Simulation summary

- Mo3S4Se2 (P3m1), lattice fixed to that of Zr3S4Se2: HSE06 hybrid DFT computed energy band gap 0.0 eV
- Hf4PdRh (P4/mmm): HSE06 hybrid DFT computed energy band gap 0.0 eV
- KNO2 (C2): DD-r2SCANH computed energy band gap 7.7 eV
- Ca4CdS6Sr (C2/m): HSE06 hybrid DFT computed energy band gap 3.7 eV
- C4MoV4 (I4/m): SCAN+rVV10 computed energy band gap 0.0 eV
- Ge3Hf3N8 (R-3m), biaxially strained by +1.5% in the (11-20) plane: OFR2 computed energy band gap 1.4 eV
- Nb2PdPt5 (C222): HISS computed energy band gap 0.0 eV
- BaCu2SeTe3Ti (P1): r2SCAN+D3(BJ)-ATM computed energy band gap 0.9 eV
- Pd7V (I4/mmm), +2% axial strain in the [110] direction: HSE06 hybrid DFT computed energy band gap 0.0 eV
- BaMgZn (P4/nmm), lattice fixed to that of BaMgAu: HSEsol computed energy band gap 0.0 eV
- Hf3SSe2Te3 (P1): HSEsol computed energy band gap 0.5 eV
- As3B2Ga (Imm2): DSH computed energy band gap 1.1 eV
- Ge2NiTa (P4/mmm): HSE06 hybrid DFT computed energy band gap 0.0 eV
- MoRu (Pm-3m): PBEsol+DMFT computed energy band gap 0.0 eV [experimental value: Mo0.5Ru0.5 (alloy): band gap = 0 eV (a metal, no gap)]
- Ag2Cl6PbSr (R-3), at p = 1.5 GPa: HSE06 hybrid DFT computed energy band gap 4.5 eV
- Ga4Se3S5 (P1), -2.4% biaxial strain in the (001) plane: mTASK computed energy band gap 2.1 eV
- OPRuY (P4/nmm): DFT-LDA computed energy band gap 0.0 eV
- Ca2SnSe2S2 (Pbam): r2SCAN meta-GGA computed energy band gap 0.7 eV
- In3GaN4 (P-43m): HISS computed energy band gap 1.8 eV
- AlHf2Nb (P4/mmm), lattice fixed to that of Hf2ZrAl: HSE06 hybrid DFT computed energy band gap 0.0 eV
- CrB-type BNi, applied [010]–[100] shear of +4.5%: HSE06 hybrid DFT computed energy band gap 0.0 eV [experimental value: unstrained BNi (Cmcm): band gap = 0 eV (metallic, no gap)]
- In2AlN3 (Cmc21): HSEsol computed energy band gap 2.0 eV
- 1T-HfS2, +1.5% biaxial strain in (0001), no Poisson relaxation: PBE0 computed energy band gap 2.8 eV [experimental value: HfS2 (P-3m1): band gap = 1.96 eV (n-type)]
- AlB2N3 (P3m1): r2SCAN0 computed energy band gap 5.5 eV
- F2HTl (R-3m): HSE06 hybrid DFT computed energy band gap 4.8 eV
- Ga2Al5P4As3 (R3m): r2SCANh computed energy band gap 2.0 eV
- GeO2Sn (P4/nmm), +1% axial strain in the [100] direction: rev-vdW-DF2 computed energy band gap 1.1 eV
- CdLa2Si2 (Immm): HSE06 hybrid DFT computed energy band gap 0.0 eV
- Ge3Si2Sn (Imm2): sX-LDA computed energy band gap 0.4 eV
- Al2Ga3La (P-3m1): WC computed energy band gap 0.0 eV
- SrCF (C2/m): HISS computed energy band gap 5.7 eV
- Al2In4P3Sb3 (P3m1), +0.8% axial strain in the [11-20] direction: r2SCAN+D3(BJ) computed energy band gap 0.0 eV